Calculated properties

| compound | space group | system | method | remark | result |
|---|---|---|---|---|---|
| gaseous AlHI2 | - | 10 Pa mixed with 100 Pa of N2 | unimolecular rate theory on CCSD(T)//PBE0-D3(BJ) | the same calculation in ωB97M-V missed its lab check on main-group rates | decadic logarithm of the overall unimolecular decomposition rate by single-step reactions, in s⁻¹, at 100 °C -21.6; decadic logarithm of the overall unimolecular decomposition rate by single-step reactions, in s⁻¹, at 200 °C -14.7; decadic logarithm of the overall unimolecular decomposition rate by single-step reactions, in s⁻¹, at 300 °C -10.2; decadic logarithm of the overall unimolecular decomposition rate by single-step reactions, in s⁻¹, at 400 °C -7.1; decomposition temperature at a total one-step unimolecular rate of 0.01 s⁻¹ 680 °C |
| gas-phase electron-impact dissociative ionization e + AsOCl3 → AsCl3⁺ + O + 2e | - | - | PBE0-D3(BJ)//ωB97X-D3(BJ) | not checked against measurements | minimum energy thermochemically required for the reaction at 0 K 13.13 eV |
| substitutional chlorine impurity (Cl_O) in an amorphous oxide of In and Zn in the atomic ratio 1:1 | - | at an O site with original In–O bond lengths of 2.08, 2.12 and 2.15 Å | HSE06 (relaxed in HSE06) | a learned potential made the glass; not checked against measurements; one site in one model; may include the glass's own relaxation; includes a lasting rearrangement of the glass | (−/+) transition level below the conduction band -0.53 eV |
| interface between two Si-terminated fluorite CoSi2(111) slabs with 8.2 interfacial N atoms per nm² | - | bottom layer first, close-packed rows kept parallel, leads in twinned orientation | DFT-PBEsol | the same calculation in r2SCAN missed its lab check; an idealized interface; a lower structure may exist | work of separation at the weakest cut 2.24 J/m2 |
| model Ru native oxide: disordered RuO2 overlayer on Ru(0001), 3.8 OH per nm² | - | reaction Hacac → C5H7O2* + H* (by C-H scission; Hacac = acetylacetone (enol)), 1.57 nm² supercell | optB88-vdW//r2SCAN+rVV10 | not checked against measurements; its electronic state is in doubt; one patch of a glass that a learned potential made | reaction energy with the products still adsorbed, referenced to the separated reactants -0.94 eV |
| atomic H adsorbed on Co/Si-terminated CoSi(100) precovered with 8.5 Cl per nm² | - | 1.17 nm² cell | rev-vdW-DF2 | the surface itself rearranges | nearest surface Co distance from adsorbate H 1.63 Å |
| wurtzite AlN | P63mc | Os_Al center, charge-state-specific ground-state geometry | DD-r2SCAN | not checked against measurements | defect relaxation volume for q = 0 4.7 Å³; dE_f/dε for biaxial strain in the (001) plane, tension positive, q = 0 -211 meV/%; dE_f/dε for uniaxial stress ∥ [100] (ε > 0 in tension, q = 0, min. over orientations) -94 meV/%; strain derivative of the defect formation energy for uniaxial stress along [100] (tensile strain positive), charge state 0, maximum over defect orientations -38 meV/% |
| gaseous PtO(OH)2 | - | name: dihydroxooxoplatinum | r2SCAN-D4//ωB97X-D3(BJ) | not checked against measurements | VIE 9.15 eV; adiabatic ionization energy 9.03 eV; vertical electron affinity EA_v 1.23 eV; adiabatic electron affinity Eea 2.59 eV; vertical detachment energy (VDE) of the anion 3.29 eV |
| clean (110) surface of tungsten | - | reaction MoOF4 → MoF4* + O*, 1.13 nm² supercell | optB88-vdW//r2SCAN+rVV10 | not checked against measurements; a structure isn't fully relaxed | reaction energy with the products still adsorbed, referenced to the separated reactants -4.43 eV |
| reaction Ru(acac)2(CO)* → Ru(acac)2* + CO* on Al-terminated RuAl(100) | - | acac: acetylacetonate | rev-vdW-DF2 | the saddle has no imaginary mode on a rigid slab | Ru–C distance in the transition state, breaking bond 3.28 Å; total net Bader charge of the adsorbed species in the TS geometry -4.97 e; zero-point energy correction to the forward activation energy -0.06 eV |
| cleavage of the VI3–I bond in gas-phase VI4 | - | - | B2GP-PLYP-D3(BJ)//ωB97X-D3(BJ) | not checked against measurements; an electronic state is unsure | energy required to break the bond at T = 0 K 2.62 eV |
| Ge–Ge bond cleavage by water in the Ge cluster model GeH(GeH3)2-GeH3 in the aqueous phase | - | in pure water, 3 extra waters treated explicitly, direct reaction without adduct formation, not the most favorable pathway found | LC-ωPBE-D3(BJ)/SMD//B3LYP-D4 | this method missed its lab check; rough, as a constrained structure stands in for a saddle; ωB97M-V's barriers for Ge and SiGe are far above those from measured etch rates | activation free energy at 25 °C (largest rise from the reactants or any earlier minimum) 196.4 kJ mol⁻¹ |
| dried a-SiO2 with strained, exposed Si sites and 1.4 free OH/nm² | - | SiH3Cl adsorbed, 1.45 nm² supercell | rev-vdW-DF2//r2SCAN+rVV10 | not checked against measurements; one patch of a glass that a learned potential made; the slab has a lower form | molecular ΔE_ads (negative for binding) -0.43 eV |
| 3C-SiC (F-43m) with Sn on 1.56% of the C sites (7.6×10²⁰ cm⁻³) | - | periodic array of neutral dopants, at the undoped r2SCAN lattice, no spin-orbit coupling | DFT (r2SCAN) | not checked against measurements | valence-band shift ΔEv relative to the undoped crystal, aligned at the host cores -0.135 eV; fraction of spectral weight preserved at the valence band edge 83 %; atom-projected weight of Sn at the valence band edge EV 1.5 %; dopant-induced CB edge shift (host-core reference) -0.020 eV; retained spectral weight at the conduction band minimum (CBM) 97 %; atom-projected weight of Sn at the conduction band edge EC 1.9 % |
| aqueous cleavage of the Hf-O bond of Hf(OH)3-OAl(OH)2(H2O) (a cluster model of doped or mixed HfO2) by HF2⁻ | - | 3 extra explicit H2O, [etchant] = 1 M, incoming ligand coordinates to the metal first | ωB97M-V/SMD//B3LYP-D4 | this method missed its lab check; includes the metal's uptake of water; the metal may hold too few waters; forms with a further bridge, which can be much lower, were left out | G(reactant complex) − G(separated reactants) at 25 °C -67.6 kJ mol⁻¹; relative Gibbs energy of TS1 (Hf-F formation, 25 °C, separated reactants taken as zero) -34.1 kJ mol⁻¹; G(first intermediate) − G(separated reactants) at 25 °C (intermediate with the bond intact and a new non-water group on the metal) -114.6 kJ mol⁻¹; relative free energy of TS2 at 25 °C (Hf-F bond formation, separated reactants taken as zero) -53.8 kJ mol⁻¹; ΔG(separated reactants → Int2) at 25 °C, with the bond still intact and a new ligand other than water on the metal -141.3 kJ mol⁻¹; ΔG(TS3, Hf–O cleavage) vs. separated reactants at 25 °C -83.2 kJ mol⁻¹ |
| the reaction CHC* → C2* + H* on Co(0001) | - | - | optB88-vdW//rev-vdW-DF2 | the same calculation in rev-vdW-DF2 missed its lab check | activation energy from the adsorbed reactant 1.25 eV |
| wet-etch step in which H3PO4 in water breaks the Si-O bond of the SiO2 cluster model Si(OH)2F-OSi(OH)3 | - | associative pathway, 3 additional explicit waters, etchant concentration 1 mol/L | ωB97M-V/SMD//B3LYP-D4 | this method missed its lab check | relative electronic energy of the product complex (separated reactants set to zero) -51.9 kJ mol⁻¹ |
| gas-phase reaction Ti(nPr)4 → TiH(nPr)3 + propene | - | - | CCSD(T)//PBE0-D3(BJ) | not checked against measurements | reaction enthalpy at 298 K 122.2 kJ mol⁻¹ |
| clean Ru(0001) compared with amorphous HfO2 with an OH density of 6.7 nm⁻² | - | initial uptake of tetrakis(tert-butoxo)hafnium after the inhibitor (dimethylamino)trimethylsilane (100 Pa; a layer with a one-molecule gap in each cell wherever it stays), gas-phase precursor at a pressure of 10 Pa | transition-state theory on r2SCAN+rVV10 (no better than guessing on published processes) | this method missed its lab check on sticking probabilities; first steps on ideal surfaces, not a film's selectivity; one patch of a glass that a learned potential made; this approach missed its lab check on selectivity; uptake on HfO2 is rough; uptake on Ru(0001) may be too high | log10 of the Ru(0001)/HfO2 uptake rate ratio at 150 °C 13.9; log10 of the Ru(0001)/HfO2 uptake rate ratio at 250 °C 11.7 |
| isolated neutral C–Ta diatomic system | - | μ < 0 if Ta is δ−, lowest-energy electronic solution found | scalar-relativistic r2SCAN | - | net electric dipole at a pair distance of 0.5 Å 0.65 D; net electric dipole at a pair distance of 0.6 Å -0.84 D; net electric dipole at a pair distance of 0.7 Å -0.14 D; net electric dipole at a pair distance of 0.8 Å 1.03 D; net electric dipole at a pair distance of 0.9 Å 3.01 D; net electric dipole at a pair distance of 1 Å -0.52 D |
| an isolated pair of neutral Cu and Sb atoms | - | lowest electronic state found, relative to the separate atoms | scalar-relativistic CCSD(T) | not checked against measurements | interaction energy at a separation of 0.7 Å 684.0 eV; interaction energy at a separation of 0.8 Å 420.4 eV; interaction energy at a separation of 0.9 Å 263.7 eV; interaction energy at a separation of 1 Å 162.8 eV; interaction energy at a separation of 1.1 Å 100.3 eV; interaction energy at a separation of 1.2 Å 62.45 eV |
| GaN | P63mc | Zn_Ga at the (0001) I2 stacking fault, in the q = -1 charge state | DFT (r2SCAN) | - | Bader charge on Zn at the site closest to the fault plane 1.11 e; d_min(Zn–X) at the site nearest the fault plane, X = any neighboring atom 2.015 Å; Bader charge of Zn far from the fault 1.12 e; shortest bond length of Zn in the bulk-like region away from the fault 2.02 Å |
| polar orthorhombic (Pca21) HfO2 with In on 3.12% of the cation sites and Nb on 3.12% of the cation sites | - | relaxed lattice parameters and positions (zero stress), one Hf30InNbO64 SQS, no configurational averaging | DFT-PBEsol | not checked against measurements | a 5.230 Å; unit-cell dimension along the b axis 5.017 Å; unit-cell edge c 5.043 Å |
| Ta2AlC | P63/mmc | W interstitial migration | DFT (r2SCAN) | not checked against measurements | migration barrier within the (001) plane 1.20 eV; upper bound on the migration barrier for three-dimensional diffusion 9.13 eV; E_sol of W at the highest saddle point (μ_W = E_bulk) 4.37 eV |